Calculated properties

Within BLYP, parkerite-type Bi2Pd3Se2 is found to have an average DOS within approximately ±0.4 eV of the Fermi level of 0.334 states/eV per atom. BFe5Pb2 in I4/mcm was studied in PBEsol (remark: doubtful: it relaxed to a cell whose proportions differ from the given one's by over 8%), where its average DOS within approximately ±0.4 eV of the Fermi level equals 0.969 states/eV per atom, its spin polarization P close to the Fermi level equals -56.67 % and its maximum spin magnetic moment on a single atom equals 2.282 μB. Ge2Ni4Si2Zr3 in Immm (+3% biaxial strain in the (010) plane, other dimensions held) was studied in HSE06, where its average DOS within approximately ±0.4 eV of the Fermi level equals 0.292 states/eV per atom, its ΔE vs. the undeformed cell equals 31.34 meV per atom and its ⟨σ∥⟩ (tension positive) equals 10.65 GPa. o-MAX AlC2Mo2Ti was studied in PBEsol, where its average DOS within approximately ±0.4 eV of the Fermi level equals 0.439 states/eV per atom, its VRH shear modulus G equals 141.8 GPa, its E_Hill equals 353.9 GPa, its C11 equals 413.6 GPa, its C12 equals 155.1 GPa and its C13 equals 145.4 GPa. Y6As2Sb3Bi in C2/m (-1.5% biaxial strain in the (001) plane) was studied in PBEsol, where its average DOS within approximately ±0.4 eV of the Fermi level equals 0.172 states/eV per atom, its ΔE vs. the undeformed cell equals 4.849 meV per atom and its ⟨σ∥⟩ (tension positive) equals -1.886 GPa. AlIn5P6 in C2/m was studied in PBEsol, where its average DOS within approximately ±0.4 eV of the Fermi level equals 0.440 states/eV per atom. HfZrTi2Cu4Si8 in I4mm (+4.5% shear strain between [110] and [001]) was studied in r2SCAN, where its average DOS within approximately ±0.4 eV of the Fermi level equals 0.388 states/eV per atom, its ΔE vs. the undeformed cell equals 10.81 meV per atom and its shear stress component equals 5.333 GPa. Within GFN1-xTB (tight binding), HfS12Se4TaW6 in Imm2 (at 2 GPa) is found to have an average DOS within approximately ±0.4 eV of the Fermi level of 0.266 states/eV per atom. Within HSE06, Mg3Y2Lu2Co2 in C2/m (C2/m order with 42% unlike pairs) is found to have an average DOS within approximately ±0.4 eV of the Fermi level of 0.580 states/eV per atom. Within r2SCAN, CuPd2W in Fmmm is found to have an average DOS within approximately ±0.4 eV of the Fermi level of 0.711 states/eV per atom. Al3In3P5Sb in P3m1 (-3% biaxial strain in the (10-10) plane) was studied in TM, where its average DOS within approximately ±0.4 eV of the Fermi level equals 0.078 states/eV per atom. Within r2SCAN+rVV10, Mo3Se4Te4V in Pm (-4.5% uniaxial strain along [010], other dimensions held) is found to have an average DOS within approximately ±0.4 eV of the Fermi level of 0.369 states/eV per atom, a ΔE vs. the undeformed cell of 21.63 meV per atom and a uniaxial stress σ (positive in tension) of -6.630 GPa. Within BEEF-vdW, CrMn6Ti5 in Immm is found to have an average DOS within approximately ±0.4 eV of the Fermi level of 0.989 states/eV per atom. Within PBEsol, IrNb3Ni3Si5 in R3m is found to have an average DOS within approximately ±0.4 eV of the Fermi level of 0.456 states/eV per atom. Within HSE06, Fe3Mn2Ni3Pt4 in P2/m (remark: not the ground state) is found to have an average DOS within approximately ±0.4 eV of the Fermi level of 0.247 states/eV per atom, a spin polarization P close to the Fermi level of -17.01 % and a maximum spin magnetic moment on a single atom of 4.020 μB. CoPtTiZn in I-4m2 was studied in PBEsol, where its average DOS within approximately ±0.4 eV of the Fermi level equals 0.559 states/eV per atom and its maximum spin magnetic moment on a single atom equals 1.135 μB. Within r2SCAN+rVV10, Mo2Se5Te3VW in Pm (remark: doubtful: the average over energy may be far from the value at the Fermi level itself, and can even change the other way) is found to have an average DOS within approximately ±0.4 eV of the Fermi level of 0.399 states/eV per atom. Within HSE06, C14 Laves phase Cr2Ti is found to have an average DOS within approximately ±0.4 eV of the Fermi level of 0.436 states/eV per atom. Within LDA, CoGeV in P42/mmc is found to have an average DOS within approximately ±0.4 eV of the Fermi level of 0.929 states/eV per atom. Within vdW-DF, Hf4Se5TaTe5 in P3m1 is found to have an average DOS within approximately ±0.4 eV of the Fermi level of 0.309 states/eV per atom. Within vdW-DF-cx, CrPdPtRh in P4mm (+3% biaxial strain in the (100) plane) is found to have an average DOS within approximately ±0.4 eV of the Fermi level of 1.073 states/eV per atom and a maximum spin magnetic moment on a single atom of 2.325 μB. Within HSE06+D3(BJ), C12H8Br2AuN4 in P-1 (at 5 GPa) (remark: doubtful: the average over energy may be far from the value at the Fermi level itself, and can even change the other way) is found to have an average DOS within approximately ±0.4 eV of the Fermi level of 0.103 states/eV per atom. HfN6Y5 in C2/m (at 5 GPa) was studied in PBEsol, where its average DOS within approximately ±0.4 eV of the Fermi level equals 0.119 states/eV per atom. S3Se5Ti3Zr in Cm (at 8 GPa) was studied in r2SCAN (remark: doubtful: the average over energy may be far from the value at the Fermi level itself, and can even change the other way), where its average DOS within approximately ±0.4 eV of the Fermi level equals 0.241 states/eV per atom.